DFT results

ScInAl$_{2}$Se$_{6}$ in No. 146
functional: MACE-MPA-0 (machine-learned potential)
formation energy from the elements: -0.9 eV/atom

Mg2TiGeO6 in R3
functional: MACE-MPA-0 (machine-learned potential)
formation energy from the elements: -2.6 eV/atom

HfZrVN$_{3}$ in No. 156
functional: PBEsol
remark: doubtful
formation energy from the elements: -1.7 eV/atom

NbP in Fm-3m
functional: PBE
formation energy from the elements: -0.6 eV/atom

AlB$_{3}$As$_{4}$ in No. 44
functional: PBE
remark: doubtful: it includes the strain energy of another functional's geometry
formation energy from the elements: 0.5 eV/atom

NbRu in No. 65
functional: PBE
remark: doubtful: it includes the strain energy of another functional's geometry
formation energy from the elements: 0.0 eV/atom

ordered K$_{0.75}$Na$_{0.25}$Au$_{2}$ in No. 156
functional: PBEsol
remark: doubtful: it includes the strain energy of another functional's geometry
formation energy from the elements: -0.2 eV/atom

NaCuPdH$_{4}$ in No. 119
functional: PBE
formation energy from the elements: 0.1 eV/atom

VMoZn$_{6}$ in No. 123
functional: PET-MAD-S 1.6 (machine-learned potential)
formation energy from the elements: -0.1 eV/atom

Ca$_{2}$GdBiO$_{6}$ in No. 225
functional: PBE+U
formation energy from the elements: -2.6 eV/atom

AuGaSeTe in No. 99
functional: SCAN
remark: doubtful: it includes the strain energy of another functional's geometry
formation energy from the elements: -0.1 eV/atom

LiSbSe$_{2}$ in No. 166
functional: r²SCAN
formation energy from the elements: -0.7 eV/atom

Ag$_{3}$In$_{4}$ in No. 139
functional: r²SCAN
formation energy from the elements: 0.0 eV/atom

Ba2InTaO6 in P4/mmm
functional: WC
remark: doubtful: it includes the strain energy of another functional's geometry
formation energy from the elements: -2.8 eV/atom

AuSbAsCl in No. 160
functional: AM05
formation energy from the elements: 0.0 eV/atom

Ge$_{3}$ZrO$_{8}$ in No. 65
functional: PBEsol
formation energy from the elements: -1.7 eV/atom

ordered Hf$_{0.75}$Zr$_{0.25}$O$_{2}$ in No. 38
functional: SevenNet-0 (machine-learned potential)
formation energy from the elements: -3.5 eV/atom

Cu4SSeTe2 in #156
functional: MACE-MPA-0 (machine-learned potential)
formation energy from the elements: -0.1 eV/atom

Mn3Zn in I4/mmm
functional: PBE
remark: doubtful: it includes the strain energy of another functional's geometry
formation energy from the elements: 0.1 eV/atom

HfTa$_{2}$MoC$_{4}$ in No. 160
functional: PET-MAD-S 1.6 (machine-learned potential)
formation energy from the elements: -0.6 eV/atom

Ga$_{3}$P$_{2}$Sb in No. 156
functional: LDA
formation energy from the elements: -0.2 eV/atom

orthorhombic lanthanum tantalate
functional: PBE
formation energy from the elements: -3.3 eV/atom

AgLi$_{2}$F$_{3}$ in No. 139
functional: PET-MAD-S 1.6 (machine-learned potential)
formation energy from the elements: -2.3 eV/atom

Hf$_{2}$MnNi in No. 123
functional: PBE
formation energy from the elements: -0.3 eV/atom

SnMoS$_{4}$ in No. 187
functional: LDA
remark: doubtful: it includes the strain energy of another functional's geometry
formation energy from the elements: -0.6 eV/atom

Pb$_{3}$STe$_{2}$ in No. 139
functional: r²SCAN
formation energy from the elements: -0.5 eV/atom

Hf$_{3}$IrSi$_{4}$ in No. 6
functional: r2SCAN+rVV10
remark: doubtful: it includes the strain energy of another functional's geometry
formation energy from the elements: -0.6 eV/atom

Sr$_{2}$BiNbO$_{6}$ in No. 38
functional: PBEsol
formation energy from the elements: -2.4 eV/atom

PbSnCTe in No. 160
functional: SevenNet-l3i5 (machine-learned potential)
remark: doubtful: it includes the strain energy of another functional's geometry
formation energy from the elements: 0.5 eV/atom

CaSrZr$_{2}$O$_{6}$ in No. 38
functional: vdW-DF2
remark: doubtful: it includes the strain energy of another functional's geometry
formation energy from the elements: -3.6 eV/atom

HfVS$_{3}$Se, two-dimensional structure
functional: SevenNet-0 (machine-learned potential)
formation energy from the elements: -1.1 eV/atom

CdSn5S6 in Pm
functional: LDA
remark: doubtful: it includes the strain energy of another functional's geometry
formation energy from the elements: -0.6 eV/atom